compound, system, theory, remark, oxygen-17 quadrupolar coupling C_Q [MHz]
a-InGaZnO4 at a low density of 5.24 g/cm³, "O atom (bonded to 1 In, 1 Ga and 1 Zn; 3.48 Å from the defect) at an O vacancy holding one H (charge -1; as H on metal; the missing O was bonded to 1 In and 2 Zn; nearest metals In at 1.7 Å, Zn at 1.8 Å, Zn at 1.9 Å, Zn at 2.5 Å and Zn at 3.2 Å)", LAK on r2SCAN geometries, "such values missed their lab check; a learned potential made the glass; metals trap two of the electrons, and in HSE06 such forms are almost never as stable as charge +1", 5.20